According to r2SCAN+rVV10, a surface In atom (bonded to 3 P, and to N of the adsorbate; 0.5 Å below the adsorbate-free surface's top heavy atom) beside intact adsorbed NH3 on bare InP(110) (coverage 0.68 per nm²) has an internuclear distance of the indium-phosphorus bond of 2.54 Å and an In–N bond length to the adsorbate of 2.33 Å.